Simulation summary

Formula  Method  Longest C–neighbour distance in the first coordination sphere [Å]
coronene (C24H12)  r2SCAN+D3(BJ)  1.419